DFT results

| crystal | system | theory | remark | result |
|---|---|---|---|---|
| amorphous In-Zn oxide (In:Zn = 1:5) | Zn atom (bonded to 4 O; 3.81 Å from the defect) at an O vacancy holding two H (charge +2; as one H on metal and a hydroxyl; the missing O was bonded to 2 In and 2 Zn; nearest metals Zn at 1.8 Å, In at 2.4 Å, In at 2.4 Å, Zn at 2.8 Å and Zn at 3.6 Å) | r²SCAN | not checked against measurements; a learned potential made the glass; without the cell's charged background, about 0.2 eV higher per unit of positive charge; with the core hole its sign may differ | initial-state Zn 1s core-level binding energy shift relative to the Zn average in the defect-free film 0.12 eV; initial-state ΔBE(Zn 1s) vs. the same atom without the defect 0.15 eV |
| amorphous Ga-Zn oxide (Ga:Zn = 1:2) | Zn atom (neighbours O at 1.83, 1.88 and 1.94 Å; nearest metal Zn at 2.87 Å), defect-free, quenched sample 4 | r²SCAN | not checked against measurements; a learned potential made the glass | initial-state Zn 1s core-level binding energy shift relative to the Zn average in the defect-free film 0.51 eV |